## B4 Mn4 Si1 (Immm), (101)-oriented surface
r2SCAN results
work function: 4.7 eV

## Cs4 Cu1 O3 Rb1 (C2/m)
r2SCAN results
net moment: 0.0 μB per atom